Computed values

freestanding (112̄0)-oriented film of wurtzite AlN (P63mc, 10 cation layers thick), H₂O adsorbed on both faces, 4 per 27 Å² on each by r2SCAN+rVV10 (remark: not checked against measurements) → tensile (+) or compressive (−) surface stress along the cell's 4.97 Å axis -0.19 N/m, diagonal component of the surface stress tensor perpendicular to the 4.97 Å lattice vector (tension taken as positive) 0.37 N/m, absolute in-plane shear surface stress parallel to the 4.97 Å cell edge 0.31 N/m